Formula	Space group	Case	Functional	Remark	Result
hydroxylated wurtzite ZnO(0001), with 5.6 bridging OH per nm²	-	surface O atom (bonded to 3 Zn, and to In of the adsorbate; 0.1 Å below the adsorbate-free surface's top heavy atom) beside the adsorbed product of the step O-H* + In(acac)3 → O-In(acac)2* + Hacac, coverage 0.92 per nm²	r²SCAN ΔSCF on r²SCAN+rVV10 geometries	its lab check passed, but had no case like this; the slab has an unscreened polarization field; the product may have lower forms	final-state contribution to the O 1s core-level shift relative to the substrate peak -0.05 eV
gas-phase ligand exchange between NbHCl4 and SiH4 to form NbH2Cl3 and SiH3Cl	-	-	r²SCAN-D4//ωB97X-D3(BJ)	not checked against measurements	ΔH_rxn at 298 K 57.0 kJ mol⁻¹
CoAl(001)/PbZr0.5Ti0.5O3(001)/CoAl(001) capacitor (P4mm film, Co-terminated electrodes) under short-circuit boundary conditions	-	16 cation planes thick, ending in (Zr,Ti)O2 below and PbO above, ordered alloy, CsCl-type CoAl strained to fit the film, abrupt single-domain model, polarized away from the top interface	PBEsol with a finer k-mesh on r²SCAN+rVV10 geometries	the same calculation in HSE06 missed its lab check; sensitive to spin; a band edge is near the Fermi level in r2SCAN+rVV10, so carriers may spill into the film	electron SBH at the interface on the tail side of the polarization vector 1.26 eV; electron barrier Φe at the interface with positive bound polarization charge 0.01 eV; hole Schottky barrier height with polarization pointing away from the interface 1.15 eV; hole Schottky barrier height with polarization pointing toward the interface 2.41 eV
H-decorated O vacancy near the interface of amorphous HfO2 on amorphous Al2O3	-	a-Al2O3 side of interface 1, d = 5.0 Å	HISS	one site in one model; one charge is only metastable; the glass itself may hold the carrier; the passivant doesn't stay bonded at the defect; includes a wider rearrangement of the stack; an unsure charge correction; its depth differs with its charge; the same calculation in HSE06 missed its lab check	Et − Ev (+3/+2), a-HfO2 6.83 eV
monoclinic (P21/c) Hf0.5Zr0.5O2 with La on 12.5% of the cation sites and Mo on 6.25% of the cation sites	-	stress-free, one quasi-random Hf13Zr13La4Mo2O64 cell	PBEsol	the monoclinic phase is strongly distorted	mean static relative permittivity at constant strain 28.4; lowest eigenvalue of the clamped static dielectric tensor 20.2; intermediate principal clamped static permittivity ε^S 30.7; largest principal low-frequency dielectric constant, clamped (fixed strain) 34.2
MoN/o-HfO2/MoN stack in short circuit ((001)-oriented Pca2_1 film, Mo-terminated (0001) electrodes)	-	sharp-interface monodomain model, 8 cation planes, MoN (NiAs prototype) strained to the film's in-plane cell, cubic fluorite reference for P	LDA on r²SCAN+rVV10 geometries	not checked against measurements; the electrode is strained by up to 5.7%	out-of-plane electric field Ez inside the film (negative if antiparallel to P) 3.5 MV/cm
product complex for the gas-phase protonolysis reaction Mo(CH3O)2F4 + CH3OH → Mo(CH3O)3F3 + HF	-	S = 0	ωB97X-D3(BJ) (ωB97X-V for some structures)	-	molar entropy at 298 K and 1 bar referenced to the isolated reactants -142.4 J/(mol K)
BN	F-43m	C on B's site, net spin 0 μB at charge +1 and 1 μB at charge 0	DD-r²SCAN	one charge is never the lowest (negative U); such values missed their lab check	E_abs for electron photoemission to the conduction band from q = 0 (vertical) 3.25 eV; Eem for hole capture at q = 0 (vertical, if radiative) 3.43 eV
amorphous Hf2Si2O5N2	-	reaction Si-O + NH3 → Si-NH2 + H-O of one molecule with one Si-O bond, at one 1.59 Å bond picked as typical, with the attacked Si bonded to 4 O, and the leaving O to 1 Si and 1 Hf at an angle of 129° to the bond	r²SCAN on r²SCAN+rVV10 geometries	the same calculation in r2SCAN+rVV10 missed its lab check on reaction energies; a learned potential made the glass; other bonds change too; the search is unsure in glasses with a metal	ΔEr with respect to the isolated gas molecule and the empty glass host (exothermic if < 0) 0.98 eV
clean (110) surface of molybdenum	-	C atom (in C14H20HfO; bonded to 3 C, and to Mo of the surface) of reacted Hf(MeCp)2Me(OMe) (rearranged), coverage = 0.65/nm2	RPBE ΔSCF on r²SCAN+rVV10 geometries	its lab check passed, but had no case like this; other products may be lower	BE(C 1s) relative to the Fermi edge with single-line experimental calibration 283.96 eV
decomposition of adsorbed CH3C to adsorbed CH3 and adsorbed atomic carbon on Si/Ti-terminated Ti5Si3(0001)	-	-	r²SCAN+rVV10//rev-vdW-DF2	not checked against measurements; run without spin, with rev-vdW-DF2's change with spin added; the program warned about an electronic state; an adsorbed atom has sunk below the surface	reaction energy with each species adsorbed separately -2.98 eV
AlH[CH3C(NCH3)2] adsorbed on Al/Ru-terminated RuAl(110)	-	Me-amd: N,N'-dimethylacetamidinate	rev-vdW-DF2	-	sum of net atomic Bader charges over the adsorbate 0.83 e; ΔWF on adsorption, 1.01 nm² per adsorbate -1.35 eV; highest harmonic vibrational frequency of the adsorbate 3051 1/cm
an O vacancy with added H near the interface of amorphous La2O3 on amorphous SiO2	-	1.6 Å into the amorphous SiO2 from interface 1	HSE06	one site in one model; a nearby site is lower; a lower state of another sort isn't counted; the passivant doesn't stay bonded at the defect; its depth differs with its charge; not checked against measurements	detachment energy of hydrogen as a free atom, with the charge state staying at +1 4.96 eV
intermediate of the aqueous H3PO4 reaction breaking the Si-N linkage in the SiN_x cluster model Si(NH2)3-NH2	-	no further explicit waters, etchant at 1 mol/L, associative path; at this point: adduct	B3LYP-D4/C-PCM	-	Si–N(leaving group) distance 1.957 Å; silicon–oxygen distance in the new bond 1.695 Å; new bond–leaving group bond angle 90 deg
HfO4Zr	Pc, #7	yttrium incorporated on the hafnium sublattice, polar orthorhombic phase, Hf and Zr in alternate (001) planes, charge +1, spin 1, about C1 symmetry, nucleus: O with 2 Zr at 2.06 to 2.36 Å, 1 Hf at 2.17 Å and 1 O at 2.29 Å, 2.8 Å from the atom with the most spin	r²SCAN on HSE06 geometries	a lower, rearranged state exists; the defect's images may have set the spin's place	CQ(¹⁷O) -6.45 MHz; local spin population from Voronoi analysis 0.399 electrons
AlOs	Pm-3m, #221	vacancy-assisted calcium migration, Al-site species + V_Al pair, chemical-potential range cut off by elemental precipitation or spontaneous vacancies, stability against other compounds not imposed	PBEsol on r²SCAN geometries	the same calculation in r2SCAN missed its lab check; an upper bound; diffusion in real samples may be far faster	diffusion activation energy at the equilibrium vacancy concentration under Os-rich conditions 5.98 eV; diffusion activation energy at the equilibrium vacancy concentration under Al-rich conditions 6.69 eV
B2Zr	P6/mmm, #191	Os_i diffusion	r2SCAN	not checked against measurements; may not be converged with the cell's size	transition-state solution energy of Os, highest saddle, vs. elemental bulk Os 12.58 eV
Al(Me-amd)Cl2 adsorbed on Al/Co-terminated CoAl(110)	-	Me-amd: N,N'-dimethylacetamidinate	detailed balance with unit sticking on rev-vdW-DF2	this method missed its lab check on binding energies	log10(kd/s⁻¹) for desorption at 200 °C -0.8; log10(kd/s⁻¹) for desorption at 300 °C 2.9
the gas-phase ligand exchange WOF4 + SiH3N(CH3)2 → WO(N(CH3)2)F3 + SiH3F	-	-	ωB97X-D3(BJ)	-	W–F bond distance (reacting bond, first reactant) 1.85 Å; Mayer bond order (MBO) of the reactive W–F bond in the first reactant 1.02; Hirshfeld atomic charge on tungsten in reactant 1 1.01 e; Si–N bond length (reacting bond, second reactant) 1.72 Å; Mayer's bond order for the reacting silicon-nitrogen bond in the second-listed reactant 1.11; net atomic charge of Si in the second reactant from Hirshfeld analysis 0.34 e
the aqueous oxidation of the Si-C bond of SiF3-CH2SiH3 (a cluster model of SiC or SiCO) by H2SO5	-	3 further explicit waters, etchant at 1 mol/L, its parts already together, multistep oxidation	ωB97M-V/C-PCM//B3LYP-D4	this method missed its lab check	G_rel of the reactant complex (RC) at 25 °C, with the infinitely separated reactants set to zero 27.5 kJ mol⁻¹; ΔGIM relative to the sum of the isolated reactants (adduct intermediate, T = 25 °C) 83.2 kJ mol⁻¹; ΔGPC relative to isolated reactants (T = 25 °C) -285.8 kJ mol⁻¹
a 4-layer stack of MoSe2 in AbA BcB AbA BcB stacking	-	sites lettered from the bottom, anions in capitals	rev-vdW-DF2	not checked against measurements; sensitive to the choice of valence shells	areal binding energy per interlayer interface 22.60 meV Å⁻²
alpha-Al2O3	-	zinc–nitrogen complex (Zn_Al–N_O), charge +1, spin 1/2, about C1 symmetry, nucleus: Al with 5 O at 1.85 to 1.96 Å and 1 N at 1.94 Å, 1.94 Å from the atom with the most spin	PBEsol on HSE06 geometries	this charge is never the stable one; the isotropic part lacks core polarization	²⁷Al Fermi contact coupling A_iso -10.1 MHz; ²⁷Al dipolar hyperfine coupling b (A∥ = a_iso + 2b) 2.03 MHz
NbSi2	P6222	interstitial H next to a vacancy of Nb	r2SCAN	not checked against measurements	ΔEf relative to the most stable H site (Nb-rich limit set by E_f = 0 for a native defect) 4.21 eV; ΔEf relative to the most stable H site (Si-rich limit set by E_f = 0 for a native defect) 0.00 eV; ΔEf relative to the most stable H site (midpoint chemical potentials) 1.94 eV
excess Fe atom in non-crystalline Si3N4	-	q = +2, ensemble mean over amorphous models, lowest-energy site in each	r2SCAN	a learned potential made the glass; the guest binds to a flaw of the glass in some cells	Bader charge on the Fe atom 1.26 e; N↑ − N↓ 4 μB